## tetragonal Ac1 Mn1 O4 (No. 141)
r2SCAN+U results
energy separation to the next valence band of the same spin: 0.21 eV

## HgNiPuO6 (C2/c)
r2SCAN+U results
energy separation to the next valence band of the same spin: 0.00 eV

## cubic Ca1 Cs4 F12 Mn3 (No. 229)
r2SCAN+U results
energy separation to the next valence band of the same spin: 0.00 eV

## NaMnBrF2 (P21/m)
r2SCAN+U results
energy separation to the next valence band of the same spin: 0.00 eV

## orthorhombic Cs1 Cu1 F5 Pd1 (No. 74)
r2SCAN results
energy separation to the next valence band of the same spin: 0.42 eV

## monoclinic Cu1 Li3 Np2 S6 (No. 12)
r2SCAN results
energy separation to the next valence band of the same spin: 0.05 eV

## monoclinic Ca2 Mn1 O6 Pa1 (No. 14)
r2SCAN+U results
energy separation to the next valence band of the same spin: 0.02 eV

## monoclinic C12H16CoN2O6 (No. 15)
r2SCAN+rVV10 results
energy separation to the next valence band of the same spin: 0.07 eV

## monoclinic Ag1 Ce1 Cl6 (No. 12)
r2SCAN+rVV10 results
energy separation to the next valence band of the same spin: 0.42 eV

## trigonal Cl9 Mn2 Pb1 Tl3 (No. 164)
r2SCAN+U+rVV10 results
energy separation to the next valence band of the same spin: 0.30 eV

## orthorhombic Br4 Os1 (No. 61)
r2SCAN+rVV10 results
energy separation to the next valence band of the same spin: 0.00 eV

## rhombohedral Ce1 Mn3 O12 Ra4 (No. 166)
r2SCAN+U results
energy separation to the next valence band of the same spin: 0.03 eV

## monoclinic Mn1 Nd2 O6 Zn1 (No. 12)
r2SCAN+U results
energy separation to the next valence band of the same spin: 0.05 eV

## orthorhombic Be1 Rb1 Se3 V1 (No. 63)
r2SCAN results
energy separation to the next valence band of the same spin: 0.00 eV

## Li2CuHgF6 (P21/c)
r2SCAN results
energy separation to the next valence band of the same spin: 0.00 eV

## GdInO3 (Pnma)
r2SCAN results
energy separation to the next valence band of the same spin: 0.05 eV

## trigonal Cl6 Hg1 Li1 U1 (No. 149)
r2SCAN+rVV10 results
energy separation to the next valence band of the same spin: 0.00 eV

## Gd2P3N7 (P-421m)
r2SCAN results
energy separation to the next valence band of the same spin: 0.03 eV

## hexagonal Al1 Cd1 Ce3 S7 (No. 173)
r2SCAN results
energy separation to the next valence band of the same spin: 0.00 eV
absolute energy difference between the majority- and minority-spin VBMs: 1.27 eV

## monoclinic Cr1 O6 Rb1 U1 (No. 14)
r2SCAN+U results
energy separation to the next valence band of the same spin: 0.21 eV

## triclinic C12H20Cl8N2Ni3O2 (No. 2)
r2SCAN+rVV10 results
energy separation to the next valence band of the same spin: 0.05 eV

## monoclinic Cu1 La1 Mn1 Se3 (No. 11)
r2SCAN results
energy separation to the next valence band of the same spin: 0.11 eV

## rhombohedral Ca3 Cl8 Ni1 (No. 166)
r2SCAN+U+rVV10 results
energy separation to the next valence band of the same spin: 0.03 eV

## orthorhombic Cu1 Gd2 Rb1 S4 (No. 63)
r2SCAN results
energy separation to the next valence band of the same spin: 0.00 eV